{"formula": "α-cristobalite SiO₂(101) terminated by 4.9 non-geminal single silanol groups per nm²", "case": "reaction O-SiH2(NHtBu)* + H2O → O-SiH2(OH)* + tBuNH2 (co-reactant's ligand exchange; following O-H* + SiH2(NHtBu)2 → O-SiH2(NHtBu)* + tBuNH2; the grafted Si is bonded to one O of the surface), slab model with a 1.63 nm² lateral cell", "xc": "RPBE//r2SCAN+rVV10", "remark": "not checked against measurements", "reactant adsorption energy (negative if bound) [eV]": -0.36, "net reaction energy including product desorption, from separated reactants to separated products [eV]": -0.69, "reaction energy ΔE, separated reactants → adsorbed products (before desorption) [eV]": -0.95, "product desorption energy [eV]": 0.26}
{"formula": "O vacancy with added H and F near the interface of amorphous SiO₂ on amorphous InGaZnO₄", "case": "1.3 angstroms inside the InGaZnO₄ (amorphous) from interface 1", "xc": "HISS", "remark": "one site in one model; a lower structure may be missing; not checked against measurements", "reaction energy of passivation referenced to H₂ and F₂ molecules (exothermic < 0), Fermi level at amorphous InGaZnO₄ mid-gap [eV]": -5.18, "passivation reaction energy (negative if exothermic) from HF (Fermi level at mid-gap of amorphous InGaZnO4) [eV]": -2.14}
{"formula": "bare (0001) face of ruthenium", "case": "reaction Hf(NEtMe)4 → Hf(NEtMe)3* + NEtMe* (Hf(NEtMe)4 = tetrakis(ethylmethylamido)hafnium) at a full inhibitor layer of acetic acid (bound by AcOH → C2H3O2* + ½ H2; 7.6 per nm²), less one molecule per cell,, 1.57 nm² of surface per supercell", "xc": "r2SCAN+rVV10", "remark": "not checked against measurements; from a constrained structure, not a true saddle", "TS energy relative to separated reactants [eV]": 2.86, "barrier height measured from the adsorbed state [eV]": 3.61, "transition-state destabilization by the inhibitor (positive if raised), inhibited minus uninhibited surface at their respective best sites [eV]": 5.95}
{"formula": "an O vacancy in amorphous In-Ga-Zn oxide (In:Ga:Zn = 5:1:6)", "case": "162-atom sample no. 1", "xc": "HSE06 (relaxed in HSE06)", "remark": "a learned potential made the glass; not checked against measurements; the highest saddle's energy is only estimated", "long-range migration barrier from the lowest-energy site, charge state +2 [eV]": 1.24}
{"formula": "the reaction Al(Me-amd)(C2H5)2* → Al(Me-amd)(C2H5)* + C2H5* on Al/Ir-terminated IrAl(110)", "case": "Me-amd: N,N'-dimethylacetamidinate", "xc": "r2SCAN+rVV10//rev-vdW-DF2", "remark": "this method puts whole depositions too far uphill", "energy of reaction with all species adsorbed separately [eV]": -0.58}
{"formula": "β-Ga2O3", "sg": "C2/m", "case": "S on O's site, charge +2, on the O site with 3 Ga at 1.84 to 1.94 Å, atom: O with 1 S at 1.69 Å and 2 Ga at 1.95 to 2.19 Å, 1.7 Å from the defect", "xc": "PBEsol ΔSCF on r2SCAN geometries", "remark": "such values missed their lab check", "oxygen 1s core-electron binding energy minus its value at the same site in the defect-free lattice [eV]": 2.34, "O 1s XPS chemical shift vs. the mean of all oxygen sites in the defect-free crystal [eV]": 2.12}
{"formula": "amorphous In-Ga-Zn oxide (In:Ga:Zn = 3:1:2)", "case": "Ga atom (bonded to 4 O; 2.94 Å from the defect) at an O vacancy (charge 0; the missing O was bonded to 2 In and 1 Ga; nearest metals In at 1.5 Å, In at 1.6 Å, Ga at 2.9 Å, Ga at 3.1 Å and In at 3.4 Å)", "xc": "HSE06 on r2SCAN geometries", "remark": "such values missed their lab check; a learned potential made the glass; it may ionize in a larger cell; includes a lasting rearrangement of the glass", "NQCC C_Q for Ga-71 [MHz]": 16.8}
{"formula": "gas-phase reaction V(NiPr2)4 → VH(NiPr2)3 + iPrN=CMe2", "xc": "ωB97M(2)//PBE0-D3(BJ)", "remark": "not checked against measurements", "enthalpy of activation at 298 K (one step) [kJ/mol]": 198.6}
{"formula": "the gas-phase dissociative ionization e⁻ + BiF5 → BiF4 + F⁺ + 2 e⁻", "xc": "CCSD(T)//ωB97X-D3(BJ)", "remark": "not checked against measurements", "thermodynamic energy threshold E_thr at 0 K [eV]": 20.28}
{"formula": "Al₂O₃ with an amorphous structure", "case": "reaction Al-O + H2 → Al-H + H-O of one molecule with one Al-O bond, one bond chosen as representative, 1.78 Å long, coordination 5 O at the attacked Al and 3 Al at the leaving O, angles to the bond at that O 129° and 136°", "xc": "r2SCAN on r2SCAN+rVV10 geometries", "remark": "the same calculation in r2SCAN+rVV10 missed its lab check on reaction energies; a learned potential made the glass; other bonds change too; the search is unsure in glasses with a metal; the attacked bond doesn't fully break", "ΔE_r with respect to the isolated gas molecule and the empty glass host (exothermic if < 0) [eV]": 1.92}
{"formula": "isolated Sn atom on a suspended pristine 1T-HfSe₂ monolayer", "case": "where the atom settles on the sheet", "xc": "r2SCAN+rVV10", "remark": "this method missed its lab check", "vertical distance from the sheet midplane [angstrom]": 3.27}
{"formula": "HF₂⁻-induced Si–N scission of Si(NHSiH₃)(OSiH₃)(OH)-NHSiH₃ (SiON cluster model) in water", "case": "3 extra explicit H2O, [etchant] = 1 M, associative alternative to the lowest pathway found", "xc": "ωB97M-V/C-PCM//B3LYP-D4", "remark": "this method missed its lab check; ωB97M-V's Si-N barriers are far below those from measured etch rates", "ΔG‡(25 °C, largest rise from reactants or any earlier minimum) [kJ/mol]": 50.6}
{"formula": "ZrCl₄ adsorbate on a bare silicon (100) substrate, p(2×2) buckled-dimer surface", "case": "coverage 0.85 per nm², reacted: split into ZrCl2 (on Si) and 2 × Cl (on Si), 2 Zr-Cl bonds opened", "xc": "r2SCAN+rVV10", "remark": "this method missed its lab check; other products may be lower", "energy change on reactive adsorption of the gas-phase molecule (negative if exothermic) [eV]": -2.55}
{"formula": "surface-bound Al(CH₃CH(CH₂)CH₃) on Al₃Sc (111), Al/Sc-terminated", "xc": "rev-vdW-DF2", "remark": "this method missed its lab check", "formation energy (reference species: Al(s), CH₄(g), H₂(g)) [eV]": 1.82}
{"formula": "Co substituting for Ru at the metastable form of the coincidence interface of RuAl(110) with O-terminated α-quartz SiO2(0001)", "case": "areal solute density 1/1.26 nm⁻², commensurate 10:6 surface cells, θ = 0°, ε(SiO₂) = 1.1%, -1%", "xc": "DFT (PBEsol)", "remark": "the same calculation in r2SCAN missed its lab check; an idealized interface, with no sites tried inside the SiO2; the partner has distorted; the clean interface may be only metastable; the interface was relaxed in a higher electronic state; the conductor would break within itself first; the fracture surfaces are metastable; the bare oxygen-rich face may have a lower form", "solute-induced change in the work of separation per solute atom in the Rice-Wang model, solute on the RuAl side after fracture (negative = embrittling) [eV]": 0.18}
{"formula": "decomposition of adsorbed CC(O)CO to adsorbed CCO and adsorbed CO on the Mo(111) surface", "xc": "rev-vdW-DF2", "remark": "not checked against measurements", "energy of reaction with all species adsorbed separately [eV]": -0.69}
{"formula": "cyclo-CCCCHCHCH adsorbed on Ir(211)", "xc": "rev-vdW-DF2", "total net Bader charge summed over the adsorbate atoms [e]": -0.46, "adsorbate-induced work function change, one adsorbate per 1.09 nm² [eV]": -0.66, "harmonic ν_max of the adsorbate [cm^-1]": 3094}
{"formula": "In-Ga-Zn oxide (amorphous, 2:1:2 metal atomic ratio)", "case": "O atom (bonded to 1 In, 1 Ga and 2 Zn; 3.20 Å from the defect) at interstitial H (charge +1; as a hydroxyl; nearest metals In at 2.5 Å, Zn at 2.7 Å, In at 2.8 Å, Ga at 2.9 Å and In at 3.1 Å)", "xc": "HSE06 on r2SCAN geometries", "remark": "such values missed their lab check; a learned potential made the glass", "electric quadrupole coupling constant C_Q of the O-17 nucleus [MHz]": -2.21}
{"formula": "(100) germanium with a 2×1 dimer reconstruction and every dimer atom singly H-terminated", "case": "etch step (*Ge)2(*GeH)GeF + HF(g) + NH3(g) → (*Ge)2GeF2 + *GeH2 + NH3(g) (HF breaking the Ge-Ge dimer bond, with NH3 as the proton's relay), simulation box with 1.28 nm² in-plane area", "xc": "rev-vdW-DF2//r2SCAN+rVV10", "remark": "r2SCAN+rVV10 missed its lab check on barriers", "barrier height ΔE‡ above the adsorbed pre-reaction complex [eV]": 0.66, "barrier height relative to the separated reactants [eV]": -0.40, "E(TS) − E(adsorbed products) [eV]": 0.40, "maximum energy increase from any state to any later state along the reaction path, counting desorption [eV]": 0.66}
{"formula": "gas-phase reaction BMe2 → BMe + Me", "xc": "ωB97M(2)//PBE0-D3(BJ)", "remark": "not checked against measurements", "BDE_298 [kJ/mol]": 316.4}
{"formula": "CH2 adsorbed on Rh(111)", "xc": "r2SCAN+rVV10//rev-vdW-DF2", "remark": "the same calculation in rev-vdW-DF2 missed its lab check; the slab's lower magnetic state isn't used", "ΔE_f [CH₄(g)/H₂(g) reference] [eV]": 0.62}
{"formula": "CH₃CH₂CH₃ adsorbed on the Al/Ni-terminated NiAl(110) surface", "xc": "detailed balance with unit sticking on r2SCAN+rVV10//rev-vdW-DF2", "remark": "the same calculation in rev-vdW-DF2 missed its lab check on binding energies", "lg(k_des/s⁻¹) at T = 200 °C": 12.2, "lg(k_des/s⁻¹) at T = 300 °C": 12.6, "lg(k_des/s⁻¹) at T = 400 °C": 12.8}
{"formula": "gaseous CH2CHI", "case": "10 Pa in 100 Pa of N2", "xc": "unimolecular rate theory on ωB97M-V//PBE0-D3(BJ)", "remark": "this method missed its lab check on main-group rates; faster routes may be missing", "log10 of the upper-bound overall first-order rate of one-step unimolecular decomposition in s⁻¹ at 100 °C": -21.9, "log10 of the upper-bound overall first-order rate of one-step unimolecular decomposition in s⁻¹ at 200 °C": -14.4, "log10 of the upper-bound overall first-order rate of one-step unimolecular decomposition in s⁻¹ at 300 °C": -9.6, "log10 of the upper-bound overall first-order rate of one-step unimolecular decomposition in s⁻¹ at 400 °C": -6.3, "temperature for an upper-limit total one-step unimolecular decomposition rate of 0.01 s⁻¹ [°C]": 600}
{"formula": "gas-phase dissociative electron attachment e⁻ + SiCl2(OtBu) → SiCl(OtBu)⁻ + Cl", "xc": "r2SCAN-D4//ωB97X-D3(BJ)", "remark": "not checked against measurements", "thermodynamic energy threshold E_thr at 0 K [eV]": 2.49}